Formula; Case; Method; Remark; Highest harmonic vibrational wavenumber of the guest in the rigid glass [cm^-1]; 2nd highest harmonic frequency of the guest (host atoms fixed) [cm^-1]; 3rd highest harmonic frequency from the guest-only partial Hessian [cm^-1]; 4th highest harmonic frequency from the guest-only partial Hessian [cm^-1]; 5th highest harmonic frequency from the guest-only partial Hessian [cm^-1]
reduced-density amorphous SiO2; one HCl molecule, single-cell bottleneck in a ring containing 9 silicon and 9 oxygen atoms, center-to-nearest-atom distance 2.44 Å in the pristine glass, closest approach 1.67 Å between H and O, evaluated at the transition state; r2SCAN+rVV10; "the glass is a bond-switching model; the top is approximate, as no saddle converged"; 2650; 580; 440; 200; 80